We ran r2SCAN+rVV10 on a loss peak (mostly the rock of CH3 bonded to N) in the infrared difference spectrum (after less before, reacting groups only, field normal to the surface, 20 cm-1 line width) of the step (O)2Hf(NEtMe)2* + H2O → (O)2Hf(NEtMe)(OH)* + HNEtMe (earlier: Hf(NEtMe)4 binds at O-H and loses NEtMe as HNEtMe, then the grafted group loses NEtMe as HNEtMe to another O-H) on amorphous SiO₂ with 4.1 OH/nm² (1.5 nm² supercell) (remark: not checked against measurements; one small patch, and a learned potential made the glass; the product may have lower forms) and found that its IR intensity loss per cell (equivalent single line of the same peak height) is 31 km/mol.